ScAsO4 (I4_1/a) was studied in DFT-PBEsol, where its volume equals 10.3 Å³ per atom.